Within r2SCAN ΔSCF, a H interstitial defect in zincblende InP (F-43m, No. 216) (charge -1, atom: P with 4 In at 2.53 to 2.56 Å, 3.0 Å from the defect) (remark: such values missed their lab check, which had only other elements; one k-point can split like atoms by about 0.3 eV) is found to have a core-level P 2p binding-energy shift (relative to the perfect crystal) of -0.43 eV, an initial-state part of the P 2p shift (relative to the perfect crystal) of -0.42 eV and a final-state (screening) part of the P 2p shift (relative to the perfect crystal) of -0.01 eV.